1. alpha-quartz SiO2 (P3221), F on O's site next to Hf on Si's site, net spin 1 μB at charge 0 and 0 μB at charge -1, in a metastable form at charge -1: DFT (r2SCAN) (remark: it has rearranged away from the named sites; one charge is never the lowest (negative U); such energies were too low in their lab check) vertical emission energy if radiative (electron capture at charge 0) 0.81 eV, vertical photoionization energy (electron release from charge -1) 4.46 eV, vertical emission energy if radiative (hole capture at charge -1) 2.14 eV, vertical photoionization energy (hole release from charge 0) 5.80 eV
2. C (Fd-3m, No. 227), (V_C + S_C) complex, spin-polarized, total moment 1 μB at charge state -1 and 0 μB at charge state -2: DFT (r2SCAN) (remark: such energies were too low in their lab check) vertical emission energy if radiative (electron capture at charge -1) 0.19 eV, vertical photoionization energy (electron release from charge -2) 0.52 eV, vertical emission energy if radiative (hole capture at charge -2) 3.83 eV, vertical photoionization energy (hole release from charge -1) 4.16 eV
3. 4H-SiC (P63mc), Al on Si's site next to Al on Si's site, on the hexagonal site of Si and the hexagonal site of Si, net spin 1 μB at charge -1 and 0 μB at charge -2: DFT (r2SCAN) (remark: the pair isn't bound at some charges; such energies were too low in their lab check) vertical emission energy if radiative (electron capture at charge -1) 1.78 eV, vertical photoionization energy (electron release from charge -2) 2.18 eV, vertical emission energy if radiative (hole capture at charge -2) 0.43 eV, vertical photoionization energy (hole release from charge -1) 0.83 eV
4. tetragonal TiSrO3, Hg_Ti, total magnetic moment 0 μB for q = 0 and 1 μB for q = -1, metastable configuration at q = 0: DFT (r2SCAN) (remark: one charge is never the lowest (negative U); depends on the cell's size; may include a distortion of the host itself; such energies were too low in their lab check) vertical emission energy if radiative (electron capture at charge 0) 0.75 eV, vertical photoionization energy (hole release from charge 0) 1.55 eV
5. β-Ga2O3 (C2/m, No. 12), Bi_Ga, Ga sublattice position coordinated by 6 O atoms, mean separation 2.00 Å, total spin magnetization 0 μB (charge state +2), 1 μB (charge state +1): DD-r²SCAN (remark: the host also self-traps holes; such values missed their lab check) vertical emission energy if radiative (hole capture at charge +1) 1.44 eV, vertical photoionization energy (hole release from charge +2) 4.08 eV
6. monoclinic ZrO2, Ag_Zr, spin-polarized, total moment 1 μB at charge state -2 and 0 μB at charge state -3: DFT (r2SCAN) (remark: the host also self-traps holes; such energies were too low in their lab check) vertical emission energy if radiative (hole capture at charge -3) 1.28 eV, vertical photoionization energy (hole release from charge -2) 3.30 eV
7. corundum (Al2O3), Ta_i, total magnetic moment 0 μB for q = +3 and 1 μB for q = +2, metastable configuration at q = +2: DD-r²SCAN (remark: one charge is never the lowest (negative U); it has rearranged away from the named sites; such values missed their lab check) vertical emission energy if radiative (electron capture at charge +3) 2.54 eV, vertical photoionization energy (electron release from charge +2) 4.94 eV, vertical emission energy if radiative (hole capture at charge +2) 5.21 eV, vertical photoionization energy (hole release from charge +3) 7.61 eV
8. GaN, (S_N + Li_Ga) complex, spin-polarized, total moment 2 μB at charge state +1 and 1 μB at charge state 0: HISS (remark: such values missed their lab check) vertical emission energy if radiative (electron capture at charge +1) 2.48 eV, vertical photoionization energy (hole release from charge +1) 1.58 eV
9. monoclinic HfO2 (P21/c), La on Hf's site next to interstitial Cu, net spin 1 μB at charge +1 and 0 μB at charge 0: hybrid DFT (HSE06) (remark: such energies were too low in their lab check) vertical emission energy if radiative (electron capture at charge +1) 1.62 eV, vertical photoionization energy (electron release from charge 0) 4.88 eV
10. Si, (Sn_Si + Se_Si) complex, spin-polarized, total moment 1 μB at charge state +1 and 0 μB at charge state 0: DFT (r2SCAN) (remark: such energies were too low in their lab check) vertical emission energy if radiative (electron capture at charge +1) 0.14 eV, vertical photoionization energy (electron release from charge 0) 0.17 eV, vertical emission energy if radiative (hole capture at charge 0) 0.61 eV, vertical photoionization energy (hole release from charge +1) 0.64 eV
11. bixbyite In2O3, Ag_In, at the In site with 6 O neighbors (average distance 2.19 Å), spin moment 1 μB in the +1 charge state and 0 μB in the 0 charge state, with the +1 charge state in a metastable structure: DFT (r2SCAN) (remark: such energies were too low in their lab check) vertical emission energy if radiative (electron capture at charge +1) 0.59 eV
12. α-quartz GeO2 (P3_121, No. 152), S_O, total magnetic moment 0 μB for q = +2 and 1 μB for q = +1, metastable configuration at q = +1: HISS (remark: it has rearranged away from the named sites; the same atoms are lower as another defect; such values missed their lab check) vertical emission energy if radiative (electron capture at charge +2) 1.25 eV, vertical photoionization energy (electron release from charge +1) 5.09 eV, vertical emission energy if radiative (hole capture at charge +1) 1.82 eV, vertical photoionization energy (hole release from charge +2) 5.66 eV
13. hexagonal La2O3, Sn_La, spin-polarized, total moment 1 μB at charge state 0 and 0 μB at charge state -1: HISS (remark: one charge is never the lowest (negative U); the host also self-traps holes; such values missed their lab check) vertical emission energy if radiative (hole capture at charge -1) 1.90 eV, vertical photoionization energy (hole release from charge 0) 4.70 eV
14. ZnO, (H_i + V_Zn) complex, spin-polarized, total moment 2 μB at charge state +1 and 1 μB at charge state 0: DD-r²SCAN (remark: such values missed their lab check) vertical emission energy if radiative (electron capture at charge +1) 1.60 eV, vertical photoionization energy (electron release from charge 0) 3.33 eV, vertical photoionization energy (hole release from charge +1) 1.75 eV
15. ZrHfO4 (Pc, No. 7), Au_Hf, total magnetic moment 1 μB for q = -4 and 0 μB for q = -5, metastable configuration at q = -4: DFT (r2SCAN) (remark: one charge is never the lowest (negative U); it has rearranged away from the named sites; an unsure charge correction; the host also self-traps holes; such energies were too low in their lab check) vertical emission energy if radiative (hole capture at charge -5) 1.82 eV, vertical photoionization energy (hole release from charge -4) 3.87 eV
16. hafnon (HfSiO4), Cu_Hf, spin-polarized, total moment 4 μB at charge state +1 and 3 μB at charge state 0: DD-r²SCAN (remark: the same atoms are lower as another defect; the spin is unsure; such values missed their lab check) vertical emission energy if radiative (electron capture at charge +1) 5.85 eV, vertical photoionization energy (hole release from charge +1) 2.73 eV
17. MgO (Fm-3m), Au on Mg's site, net spin 2 μB at charge +1 and 1 μB at charge 0: hybrid DFT (HSE06) (remark: the spin is unsure; such energies were too low in their lab check) vertical emission energy if radiative (electron capture at charge +1) 2.78 eV, vertical photoionization energy (electron release from charge 0) 5.38 eV, vertical emission energy if radiative (hole capture at charge 0) 1.16 eV, vertical photoionization energy (hole release from charge +1) 3.76 eV
18. zinc blende ZnS, Ge_Zn, spin-polarized, total moment 0 μB at charge state +2 and 1 μB at charge state +1: DFT (r2SCAN) (remark: such energies were too low in their lab check) vertical emission energy if radiative (electron capture at charge +2) 0.85 eV, vertical photoionization energy (electron release from charge +1) 2.38 eV, vertical emission energy if radiative (hole capture at charge +1) 0.33 eV, vertical photoionization energy (hole release from charge +2) 1.86 eV
19. wurtzite AlN (P63mc), C on Al's site, net spin 1 μB at charge +2 and 0 μB at charge +1: HISS (remark: such values missed their lab check) vertical emission energy if radiative (electron capture at charge +2) 4.26 eV, vertical photoionization energy (hole release from charge +2) 2.36 eV
20. InGaZnO4 (P2/m), Li on Zn's site next to N on O's site, with its cations ordered, on the O site with 2 Ga + 2 Zn neighbours at a mean 2.03 Å, net spin 1 μB at charge +1 and 0 μB at charge 0: HISS (remark: one charge is never the lowest (negative U); such values missed their lab check) vertical emission energy if radiative (electron capture at charge +1) 0.15 eV, vertical photoionization energy (electron release from charge 0) 3.41 eV, vertical emission energy if radiative (hole capture at charge 0) 0.63 eV, vertical photoionization energy (hole release from charge +1) 3.89 eV
21. InP, In_i, spin-polarized, total moment 0 μB at charge state +3 and 1 μB at charge state +2: DD-r²SCAN (remark: such values missed their lab check) vertical emission energy if radiative (electron capture at charge +3) 0.67 eV, vertical photoionization energy (electron release from charge +2) 1.02 eV, vertical emission energy if radiative (hole capture at charge +2) 0.46 eV, vertical photoionization energy (hole release from charge +3) 0.81 eV
22. GaAs, (V_Ga + Si_As) complex, spin-polarized, total moment 0 μB at charge state 0 and 1 μB at charge state -1: hybrid DFT (HSE06) (remark: it has rearranged away from the named sites; the same atoms are lower as another defect; one charge is never the lowest (negative U); such energies were too low in their lab check) vertical emission energy if radiative (electron capture at charge 0) 0.11 eV, vertical photoionization energy (hole release from charge 0) 1.24 eV
23. rutile TiO2, Ir_Ti, spin-polarized, total moment 3 μB at charge state +2 and 2 μB at charge state +1: hybrid DFT (HSE06) (remark: depends on the cell's size; such energies were too low in their lab check) vertical emission energy if radiative (electron capture at charge +2) 1.53 eV, vertical photoionization energy (electron release from charge +1) 3.22 eV
24. beta-Si3N4 (P6_3/m, No. 176), (V_N + C_Si) complex, N sublattice position coordinated by 3 Si atoms, mean separation 1.73 Å, total spin magnetization 0 μB (charge state +1), 1 μB (charge state 0): DD-r²SCAN (remark: such values missed their lab check) vertical emission energy if radiative (electron capture at charge +1) 2.47 eV, vertical photoionization energy (electron release from charge 0) 4.67 eV, vertical emission energy if radiative (hole capture at charge 0) 2.28 eV, vertical photoionization energy (hole release from charge +1) 4.48 eV